Formula, Space group, System, Functional, Remark, Result
the reaction 31 Ni(CH2CHCH2)Cp(g) + 6 Si2Cl6(g) + 18 H2(g) → Ni31Si12(s) + 31 CpH(g) + 31 CH2CCH2(g) + 36 HCl(g), -, -, CCSD(T) with measured sublimation enthalpies and rev-vdW-DF2's formation energy of the solid, -, enthalpy change of the reaction at 298 K 43.53 eV
β-Si3N4, P63/m, "Al on Si's site next to interstitial H, charge -1, spin 1/2, about Cs symmetry, nucleus: Si with 4 N at 1.73 to 1.74 Å, 2.71 Å from the atom with the most spin", HSE06 hybrid DFT, this charge is never the stable one; the isotropic part lacks core polarization, smallest-magnitude principal value of the ²⁹Si hyperfine tensor -1.24 MHz; ²⁹Si principal hyperfine coupling constant (intermediate in magnitude) -1.44 MHz; ²⁹Si principal hyperfine coupling constant of largest magnitude -2.71 MHz
an isolated pair of neutral La atoms, -, "lowest electronic state found, the interaction energy over the bare nuclei's repulsion", scalar-relativistic r²SCAN, not checked against measurements; r2SCAN's free La atom has a configuration that isn't the lowest in CCSD(T), Coulomb screening function at an internuclear distance of 1.2 Å 0.00400; Coulomb screening function at an internuclear distance of 1.3 Å 0.00305; Coulomb screening function at an internuclear distance of 1.4 Å 0.00229; Coulomb screening function at an internuclear distance of 1.5 Å 0.00166; Coulomb screening function at an internuclear distance of 1.6 Å 0.00117; Coulomb screening function at an internuclear distance of 1.8 Å 0.000538
m-phase HfO2 (P21/c) containing scandium at 12.5% and niobium at 12.5% of all cations, -, "fully relaxed, single Hf24Sc4Nb4O64 SQS", r²SCAN+rVV10, not checked against measurements, Hill-averaged bulk modulus 182 GPa; shear modulus G (VRH) 99 GPa
adsorbed CH3F on a fluorinated α-Al2O3 (0001) surface carrying 15.3 bridging F atoms per nm², -, molecularly adsorbed at 0.73 per nm², rev-vdW-DF2//r²SCAN+rVV10, not checked against measurements, "adsorption energy, defined as E(adsorbate/surface) − E(surface) − E(free adsorbate) -0.15 eV"
O-vacancy defect in a-In-Ga-Zn-O of metal composition In:Ga:Zn = 1:2:1 (atomic), -, "171-atom cell, configuration 3", r2SCAN meta-GGA, a learned potential made the glass; not checked against measurements; corrected for the glass's own relaxation, "effective long-range hopping barrier with the deepest site as energy zero, charge +2 1.43 eV"
gaseous Mo(NMe2), -, name: (dimethylamido)molybdenum, r²SCAN-D4//ωB97X-D3(BJ), -, quartet-state electronic energy with respect to the sextet state 0.85 eV
"In-Ga-Zn oxide (amorphous, 2:1:3 metal atomic ratio)", -, "Zn atom (bonded to 4 O; 3.94 Å from the defect) at an O vacancy holding two H (charge 0; as two H on metals; the missing O was bonded to 1 In, 1 Ga and 2 Zn; nearest metals Ga at 1.9 Å, Zn at 2.1 Å, Zn at 2.1 Å, In at 2.4 Å and Zn at 3.3 Å)", r2SCAN meta-GGA, such values missed their lab check; a learned potential made the glass, ⁶⁷Zn quadrupolar coupling constant C_Q 28.7 MHz; asymmetry parameter η of the electric field gradient tensor 0.78
Cu ad-cluster of 3 atoms on Cu(100), -, "most stable configuration found, no reaction with the surface", RPBE, the same calculation in r2SCAN+rVV10 missed its lab check, per-atom dissociation energy of the supported cluster into isolated adatoms 0.22 eV; detachment energy of one atom to an isolated adatom 0.35 eV; energy per atom relative to the bulk metal 0.33 eV; energy released per atom on forming the adsorbed cluster from free gas-phase atoms (positive if exothermic) 2.71 eV
bare Ru(0001) slab, -, "reaction HfCp(NMe2)3 → C11H22HfN3* + H* (by C-H scission; HfCp(NMe2)3 = (cyclopentadienyl)tris(dimethylamido)hafnium) at a full inhibitor layer of CF3COOH (bound by CF3COOH → C2O2F3* + ½ H2; 6.3 per nm²), 10 Pa gas pressure, 1.57 nm² cell", transition-state theory on optB88-vdW//r²SCAN+rVV10, "not checked against measurements; from a constrained structure, not a true saddle; the adsorbed precursor is ionized, so this holds only at about one per cell; the inhibitors move aside, over an unknown barrier; with estimated vibrations", Arrhenius activation energy of the reaction from the adsorbed state at 250 °C 5.30 eV; base-10 logarithm of the unimolecular rate constant from the adsorbed state in s⁻¹ at 250 °C -42.7
the gas-phase ligand exchange Ru(EtCp)2 + AlCl3 → Ru(EtCp)Cl + Al(EtCp)Cl2, -, -, transition-state theory with Eckart tunneling on PW6B95-D3(BJ)//ωB97X-D3(BJ), "not checked against measurements; in ωB97M-V at 300 °C it's limited by the products' separation, so only an upper bound", decadic logarithm of the reaction rate constant in cm³ per molecule per second at 100 °C in the high-pressure limit -39.0; decadic logarithm of the reaction rate constant in cm³ per molecule per second at 200 °C in the high-pressure limit -32.3; decadic logarithm of the reaction rate constant in cm³ per molecule per second at 300 °C in the high-pressure limit -27.9; decadic logarithm of the reaction rate constant in cm³ per molecule per second at 400 °C in the high-pressure limit -24.8
"SiCl4 on an unpassivated Ge(100) wafer surface, p(2×2) with buckled dimers", -, "coverage 0.78 per nm², reacted: split into SiCl3 (on Ge) and Cl (on Ge), 1 Si-Cl bond opened", RPBE-D3//r²SCAN+rVV10, the same calculation in r2SCAN+rVV10 missed its lab check; other products may be lower, E_ads for reactive adsorption from the gas phase (negative if exothermic) -1.49 eV
gas-phase dissociative ionization e⁻ + GeMe3(Me-amd) → GeMe2(Me-amd)⁺ + CH3 + 2 e⁻, -, "Me-amd: N,N'-dimethylacetamidinato", ωB97M-V//ωB97X-D3(BJ), not checked against measurements, thermochemical threshold at 0 K 7.69 eV
gas-phase ion-pair formation e⁻ + SnH2(iPr) → SnH2⁻ + iPr⁺ + e⁻, -, -, r²SCAN-D4//ωB97X-D3(BJ), not checked against measurements, thermochemical threshold at 0 K 7.41 eV
zinc-blende InP, F-43m, "C on P's site, charge -1, no free-carrier scattering, 1e20 defects/cm³", HSE06 (partly with r²SCAN force constants) + T-matrix and Boltzmann transport, the same calculation in r2SCAN missed its lab check on dopants that give free carriers; the defect's scattering is probably a little low, phononic thermal conductivity kph at 200 K 67.8 W/m·K; phononic thermal conductivity kph at 400 K 34.1 W/m·K; phononic thermal conductivity kph at 600 K 22.0 W/m·K
free pair of neutral boron and strontium atoms, -, minimum-energy electronic state among those found, scalar-relativistic r²SCAN, -, highest occupied orbital eigenvalue εH at 1.5 Å -3.12 eV; highest occupied orbital eigenvalue εH at 1.6 Å -2.80 eV; highest occupied orbital eigenvalue εH at 1.8 Å -2.98 eV; highest occupied orbital eigenvalue εH at 2 Å -3.23 eV; highest occupied orbital eigenvalue εH at 2.2 Å -3.46 eV